Calculated properties

Crystal; Symmetry; Theory; Result
orthorhombic Fe-Ni-Pd compound FeNiPd₄; Cmmm; r²SCAN; "average volume of iron atoms by Bader partitioning 10.1 Å^3; average volume of nickel atoms by Bader partitioning 11.0 Å^3; average volume of palladium atoms by Bader partitioning 15.5 Å^3"
hexagonal Ba-Ni-Cu compound BaNi₃Cu₂; P6/mmm; r²SCAN; "average volume of barium atoms by Bader partitioning 21.9 Å^3; average volume of nickel atoms by Bader partitioning 14.5 Å^3; average volume of copper atoms by Bader partitioning 13.3 Å^3"
rhombohedral potassium sodium osmium oxide (K₃NaOsO₆); R-3c; r²SCAN; "average volume of potassium atoms by Bader partitioning 19.3 Å^3; average volume of sodium atoms by Bader partitioning 8.7 Å^3; average volume of osmium atoms by Bader partitioning 8.7 Å^3; average volume of oxygen atoms by Bader partitioning 16.3 Å^3"
monoclinic Mn-Fe compound Mn₅Fe; C2/m; r²SCAN; "average volume of manganese atoms by Bader partitioning 13.3 Å^3; average volume of iron atoms by Bader partitioning 13.8 Å^3"